DFT results

the study of adsorption in HSE06+D4 (starting from r2SCAN's structures) gives ZnAl2SiAs4(210) surface (space group No. 31) (slab: large) a HSE06+D4 adsorption energy of hydrogen of -0.10 eV.

HSE06 predicts that Ba3In2O5Cl2 (space group No. 139) has a theoretical band-gap energy of 3.01 eV.

r2SCAN gives the (10-11) surface of MgPt3B2 (space group P6222) a surface energy σ of 1.43 J m⁻².

Experimentally, In (I4/mmm) has a work function of 4.2 eV (clean surface in vacuum). r2SCAN+rVV10, for its lowest face gives In (space group No. 187) a surface energy γ of 0.22 J m⁻² and a WF of 4.01 eV.

LDA predicts that AcSnGe (space group No. 63) has a magnetic moment of 0.00 Bohr magnetons per atom.

a learned potential, on a structure that the potential relaxed and DFT didn't predicts that Ta2PtB2 (space group No. 65) has a volume after relaxation with a machine-learning interatomic potential instead of DFT of 12.01 A^3/atom, an E_f (MLIP energy and geometry, not DFT-relaxed) of -0.716 eV per atom and a ΔE_MLIP vs. competing phases (MLIP-relaxed, not DFT-relaxed) of 95 meV per atom.

r2SCAN gives TaAgAl (space group P2/m) a ΔH_f of -0.12 eV per atom.

r2SCAN gives CaY6ThC10 (space group No. 6) a ΔH_f of -0.41 eV per atom.

the study of adsorption in HSE06+D4 (starting from r2SCAN+rVV10's structures) gives the (110) surface of Sn2OF2 (space group C2/m) a HSE06-D4 adsorption energy of CO of -0.14 eV.

r2SCAN gives ScFe2Si2(105) surface (space group No. 139) a surface energy σ of 1.90 J m⁻².

r2SCAN gives CaLaGaGeTe2(0001) surface (space group No. 166) a WF of 5.86 eV.

r2SCAN predicts that TiSn3O8 (space group No. 65) has a mean atomic volume of 11.7 A^3/atom.

LDA gives IrPd11Au4Sn10Sb6 (space group P-3m1) a density of 10.59 g/cm³, a decomposition energy (negative if stable) of 29 meV per atom and a N(E_F) of 0.42 per eV per atom.

r2SCAN+rVV10 gives Hf2S(10-13) surface (space group No. 194) a WF of 3.80 eV.

HSE06 gives Mg2Cd5Be3S10 (space group I-4) a theoretical band-gap energy of 3.35 eV.

r2SCAN+rVV10 predicts that ordered In1.5Ga0.5Se2S (space group No. 141) has a density of 5.22 g/cm³, a decomposition energy (negative if stable) of 40 meV per atom and an energy of cohesion of 3.47 eV per atom.

HSEsol gives Mg13AlTe7Se7 (space group No. 146) a density of 3.65 g/cm³.

HSE06 gives Cs4TlPb2BiF12 (space group No. 11) a theoretical minimum direct band gap of 3.34 eV, a theoretical E_gap with SO coupling of 2.79 eV, a density of 5.53 g/cm³ and a decomposition energy (negative if stable) of 28 meV per atom.

HSE06 predicts that Ba2SrUO6 (space group No. 14) has a theoretical band-gap energy of 4.24 eV.

r2SCAN predicts that KLaF4 (space group No. 62) has a ΔH_f of -4.03 eV per atom.

r2SCAN predicts that interstitial H in rock-salt HfN (space group Fm-3m) has an E_bind (single H interstitial) of -1.46 eV, a relaxation volume of one H interstitial of 3.2 Å^3 and a change in total magnetic moment of the cell on adding one H atom of 0.00 μ_B.

r2SCAN+rVV10 gives Pb21V7O27(PO4)7Te (space group No. 146) a ΔH_f of -2.06 eV per atom.

HSE06 with spin-orbit coupling where it matters, at 300 K gives ordered BaGe1.5Si0.5O5 (space group No. 4) (carriers: electrons) a conduction-band DOS effective mass from HSE06 of 0.48 m₀.

HSE06 predicts that KInTe2 (space group I4/mcm) has a theoretical minimum direct band gap of 2.07 eV, a theoretical E_gap with SO coupling of 1.64 eV, a density of 4.79 g/cm³ and a decomposition energy (negative if stable) of -64 meV per atom.